{"formula": "NaCaB5O9", "sg": "P21/c", "xc": "r²SCAN", "hole mass (along b) [m_e]": 6.4, "hole mass (at 19° from the normal to the bc plane) [m_e]": 11, "hole mass (at 19° from c) [m_e]": 16}
{"formula": "RbKPuBr6", "sg": "P-31c", "xc": "r²SCAN+rVV10", "hole mass (in the ab plane) [m_e]": 8.0, "hole mass (along c) [m_e]": 2.0}
{"formula": "Sr3PdP4", "sg": "Immm", "xc": "r²SCAN", "interband ε2 (3 eV)": 6.7, "interband ε2 (5 eV)": 7.1}
{"formula": "BiSc₆Si₂", "sg": "Immm", "xc": "r²SCAN", "volume [Å³/atom]": 21.6}
{"formula": "SbTe₃Y₄", "sg": "I4/mmm", "xc": "r²SCAN+rVV10", "interband ε2 (0.5 eV)": 16, "interband ε2 (0.75 eV)": 3.6, "interband ε2 (1 eV)": 1.9, "interband ε2 (1.25 eV)": 1.4, "interband ε2 (1.5 eV)": 1.5, "interband ε2 (2 eV)": 2.5}
{"formula": "GdNi2Ga3", "sg": "P6/mmm", "xc": "r²SCAN", "energy of formation [eV/atom]": -0.58}
{"formula": "BaGa₂Rh₂", "sg": "Fddd", "xc": "r²SCAN", "resistivity times mean free path along worst axis [×10⁻¹⁶ Ω m²]": 375}
{"formula": "AgCl₄CsTl", "sg": "Cmcm", "xc": "r²SCAN+rVV10", "absorption of a small sphere in water (400 to 700 nm) [μm²/μm³]": 6.9, "absorption of a small sphere in water (700 to 1350 nm) [μm²/μm³]": 22}
{"formula": "CaAuZn2Sn", "sg": "I4mm", "xc": "r²SCAN", "calculated band gap [eV]": 0.00}
{"formula": "BaO₆SnSrZr", "sg": "F4̄3m", "xc": "r²SCAN", "distance to the next valence band [eV]": 0.00}
{"formula": "V2O(BO3)", "sg": "P21/c", "xc": "r²SCAN+U", "volume [Å³/atom]": 9.8}
{"formula": "FeO₈PaPb₂", "sg": "Cmmm", "xc": "r²SCAN", "sizes of spin moments (with spin-orbit coupling, Fe) [μB]": 3.91}
{"formula": "Mn₄Pr₃Sn₄", "sg": "Immm", "xc": "r²SCAN", "mean Bader basin volume (Pr) [Å³]": 22.8, "mean Bader basin volume (Mn) [Å³]": 17.5, "mean Bader basin volume (Sn) [Å³]": 31.8}
{"formula": "HfLaN₃Nb", "sg": "P2₁/m", "xc": "r²SCAN", "energy of formation [eV/atom]": -1.60}
{"formula": "C₁₆H₁₇NO₆", "sg": "P1̄", "xc": "r²SCAN+rVV10", "nearest neighbours (C–H) [Å]": 1.08, "nearest neighbours (C–O) [Å]": 1.21, "nearest neighbours (O–N) [Å]": 1.23, "nearest neighbours (C–C) [Å]": 1.33}
{"formula": "F₆KW", "sg": "P1̄", "xc": "HSE", "calculated band gap [eV]": 2.05}
{"formula": "ClS₃Te₂", "sg": "P1̄", "xc": "r²SCAN+rVV10 shifted to the HSE06 gap", "refractive index at long wavelengths": 3.02, "electronic permittivity": 9.09, "refractive index at 589 nm": 4.26, "birefringence at long wavelengths": 0.541, "birefringence at 589 nm": 2.292, "onset of direct absorption at 1 per μm [eV]": 1.84}
{"formula": "C₁₀H₁₄INO₃", "sg": "P1̄", "xc": "r²SCAN+rVV10", "gap slope with pressure [meV/GPa]": -60.4, "calculated gap slope with log volume [eV]": 0.69, "calculated least direct gap slope with log volume [eV]": 0.51, "hydrostatic bulk modulus [GPa]": 11.4}
{"formula": "BaCaCl₆In₂", "sg": "R3", "xc": "r²SCAN+rVV10", "calculated least direct gap [eV]": 3.62}
{"formula": "C₃N₇O₃Rb", "sg": "Pca2₁", "xc": "r²SCAN", "mean Bader charge (Rb) [e]": 0.91, "mean Bader charge (C) [e]": 0.89, "mean Bader charge (O) [e]": -0.41, "mean Bader charge (N) [e]": -0.33}
{"formula": "C₁₅H₉BrCrO₃", "sg": "P1̄", "xc": "HSE", "calculated least direct gap [eV]": 3.73, "calculated band gap with spin-orbit coupling [eV]": 3.69}
{"formula": "Ga₂Ni₂Ti", "sg": "Pmmn", "xc": "r²SCAN", "electrons per atom (filled shells, Ti 3d)": 2.9, "band centre from the Fermi level (filled shells, Ti 3d) [eV]": -2.19, "electrons per atom (filled shells, Ni 3d)": 8.8, "band centre from the Fermi level (filled shells, Ni 3d) [eV]": -2.34, "electrons per atom (filled shells, Ga 4s)": 1.2, "band centre from the Fermi level (filled shells, Ga 4s) [eV]": -6.91}
{"formula": "Mn2CrTe6", "sg": "P-31m", "xc": "r²SCAN+rVV10", "calculated band gap [eV]": 0.00}
{"formula": "NiRhScZn", "sg": "F4̄3m", "xc": "r²SCAN", "elastic constant (C11) [GPa]": 161, "elastic constant (C12) [GPa]": 149, "elastic constant (C44) [GPa]": 74.4}
{"formula": "O₁₂Rb₂TeW₃", "sg": "P31c", "xc": "r²SCAN", "energy of formation [eV/atom]": -2.17}
{"formula": "BiMnO₆Sn", "sg": "Pc", "xc": "r²SCAN+U", "largest spin moment within a sphere [μB]": 3.34, "mean spin splitting in the top 1 eV of filled states [eV]": 0.205, "mean spin splitting in the bottom 1 eV of empty states [eV]": 0.12}
{"formula": "AlTeSe4", "sg": "P2/m", "xc": "r²SCAN+rVV10", "absorption of a small sphere in water (400 to 700 nm) [μm²/μm³]": 7.9, "absorption of a small sphere in water (700 to 1350 nm) [μm²/μm³]": 4.2}
{"formula": "NaO₆RuSr₃", "sg": "R3̄c", "xc": "r²SCAN", "quadrupole coupling size (Sr) [MHz]": 46.5, "highest NQR line (Sr) [MHz]": 7.69, "field gradient Vzz (Ru) [×10²¹ V/m²]": -0.061, "field gradient's asymmetry (Ru)": 0.00, "quadrupole coupling size (Ru) [MHz]": 0.674, "highest NQR line (Ru) [MHz]": 0.202}
{"formula": "NiO₆PoPt", "sg": "P4₂nm", "xc": "HSE", "calculated band gap [eV]": 0.68}
{"formula": "Mn₂O₁₃P₄", "sg": "C222₁", "xc": "r²SCAN+U", "mean electron mass [m_e]": 6.20}
{"formula": "MgCdSn2As4", "sg": "I-4", "xc": "r²SCAN+rVV10", "distance to the next valence band [eV]": 0.00}
{"formula": "C15H14O2", "sg": "P-1", "xc": "r²SCAN+rVV10 shifted to the HSE06 gap", "refractive index at long wavelengths": 1.77, "electronic permittivity": 3.12, "refractive index at 589 nm": 1.81, "birefringence at long wavelengths": 0.339, "birefringence at 589 nm": 0.385, "Abbe number": 22}